First-principles data

Within r2SCAN on r2SCAN+rVV10 geometries, a surface Mo atom (bonded to 10 Mo, and to F of the adsorbate; level with the adsorbate-free surface's top heavy atom; one of 7 alike) beside reacted ClF3 (split into Cl (on Mo) and 3 × F (on Mo)) on bare Mo(110) slab (coverage 0.89 per nm²) (remark: other products may be lower) is found to have a Mo Bader charge (ground state) of 0.21 e, a Q$_{Bader}$ of Mo (final state, incl. core-hole charge) of -0.22 e and an initial-state Mo 3d5/2 CLS range over like atoms (max − min) of 0.13 eV.